Simulation summary

When MnFeTe2 (space group P-3m1) is calculated with PBE, the length of lattice vector a is 4.146 angstrom, the c-axis length is 5.329 angstrom, the ρ_calc is 7.663 g/cm3 and the average distance from each atom to its closest neighbor is 2.670 angstrom.
We ran Tersoff (force field) on ordered Ge0.125Si0.875 (space group R3m, No. 160) (under biaxial strain of +1.6% in the (0001) plane) and found that its energy relative to the unstrained structure is 6.884 meV/atom and its ⟨σ∥⟩ (tension positive) is 3.270 GPa.
When a sheet of GeSb2Te4 (-1% uniaxial strain in its plane, at right angles to a shortest lattice vector) is calculated with r²SCAN, the average distance from each atom to its closest neighbor is 2.960 angstrom, the thickness between the outermost atoms is 11.16 angstrom, the shortest center-to-vertex distance in the Te coordination polyhedron is 2.801 angstrom, the longest Te–neighbour distance in the first coordination sphere is 3.323 angstrom and the lateral strain ε_lat (in-plane) is 0.293 %.
As measured, unstrained InS (orthorhombic, Pnnm) has an electron mass of 0.4 m_e. When InS (space group P63/mmc, No. 194) (with the lattice vectors of InSe) is calculated with PBE+D3(BJ), the electron effective mass m* is 0.14 m_0.